Simulation summary

[a mean-field microkinetic model on r²SCAN+rVV10//rev-vdW-DF2 (worse than guessing on published processes)] thermal ALD of Rh on Rh(111) from Rh(CH2CHCHCH2)Cp, then (CH3)2NNH2, doses: 10 Pa for 2 s then 100 Pa for 10 s, with 5 s purges (remark: this model missed its lab check; the precursor already loosens a ligand as it lands; the model has no sink for the precursor's carbon, so any that stays limits growth; the slab's lower magnetic state isn't used; no growth of Rh, with solid C favoured; that may be false, as this functional puts deposition too far uphill): net growth per cycle of rhodium at a deposition temperature of 100 °C = 0.00 atoms/nm², net growth per cycle of rhodium at a deposition temperature of 200 °C = 0.00 atoms/nm², net growth per cycle of rhodium at a deposition temperature of 300 °C = 0.00 atoms/nm², net growth per cycle of rhodium at a deposition temperature of 400 °C = 0.00 atoms/nm²